Simulation summary

a shorted capacitor of polar (Pca21) ZrO2 (111) between Rh(111) electrodes, 6 cation planes thick, fcc Rh strained to fit the film, abrupt single-domain model, polarization counted from cubic fluorite; r2SCAN+rVV10 (remark: not checked against measurements); lower principal value of the electrode's lattice-mismatch strain when fitted to the film (positive if stretched): 1.0 %; electrode ε1 (higher principal value, matched to film, tensile +): 3.7 %
short-circuited TiB₂(0001)/Al₀.₆₇Sc₀.₃₃N(0001)/TiB₂(0001) capacitor with a wurtzite film and B-terminated electrodes, 8 cation layers, cation-ordered alloy with the minority species in zigzag chains, AlB₂-structured TiB₂ strained into lattice match with the film, sharp-interface monodomain model; r2SCAN+rVV10 (remark: not checked against measurements); lower principal value of the electrode's lattice-mismatch strain when fitted to the film (positive if stretched): -6.8 %; electrode ε1 (higher principal value, matched to film, tensile +): -6.3 %
a shorted capacitor of tetragonal (P4mm) BaTiO3 (001) between Cr(001) electrodes, 17 cation planes thick, ending in TiO2, bcc Cr strained to fit the film, abrupt single-domain model; r2SCAN+rVV10 (remark: not checked against measurements); lower principal value of the electrode's lattice-mismatch strain when fitted to the film (positive if stretched): -0.6 %; electrode ε1 (higher principal value, matched to film, tensile +): -0.6 %
t-KNbO₃(001) (space group P4mm) between Ru-terminated RuAl(001) electrodes in short circuit, thickness 17 cation planes, terminated by KO, RuAl in the CsCl structure strained to match the ferroelectric, abrupt junctions, single-domain state; r2SCAN+rVV10 (remark: not checked against measurements); lower principal value of the electrode's lattice-mismatch strain when fitted to the film (positive if stretched): -5.8 %; electrode ε1 (higher principal value, matched to film, tensile +): -5.8 %
a shorted capacitor of wurtzite Al0.67Sc0.33N (0001) between Si-ended CoSi2(111) electrodes, 8 cation planes thick, ordered alloy with zigzag chains of the rarer cation, fluorite-type CoSi2 strained to fit the film, abrupt single-domain model; r2SCAN+rVV10 (remark: not checked against measurements); lower principal value of the electrode's lattice-mismatch strain when fitted to the film (positive if stretched): -1.7 %; electrode ε1 (higher principal value, matched to film, tensile +): -1.2 %
w-ZnO(0001) capacitor (Al(111) electrodes, shorted, V = 0), 8 cation planes thick, fcc Al strained to fit the film, single domain; r2SCAN+rVV10 (remark: not checked against measurements); lower principal value of the electrode's lattice-mismatch strain when fitted to the film (positive if stretched): -0.8 %; electrode ε1 (higher principal value, matched to film, tensile +): -0.8 %
t-BaTiO₃(001) (space group P4mm) between Co-terminated CoAl(001) electrodes in short circuit, thickness 17 cation planes, terminated by TiO₂, CoAl in the CsCl structure strained to match the ferroelectric, abrupt junctions, single-domain state; r2SCAN+rVV10 (remark: not checked against measurements); lower principal value of the electrode's lattice-mismatch strain when fitted to the film (positive if stretched): -0.5 %; electrode ε1 (higher principal value, matched to film, tensile +): -0.5 %
orthorhombic (Pca2_1) ZrO₂(001) ferroelectric capacitor with Zr-terminated ZrN(111) electrodes at zero bias, monodomain film of 8 cation layers, rocksalt ZrN electrodes strained to the film lattice, sharp interfaces, P relative to cubic fluorite; r2SCAN+rVV10 (remark: not checked against measurements); lower principal value of the electrode's lattice-mismatch strain when fitted to the film (positive if stretched): -6.2 %; electrode ε1 (higher principal value, matched to film, tensile +): -6.0 %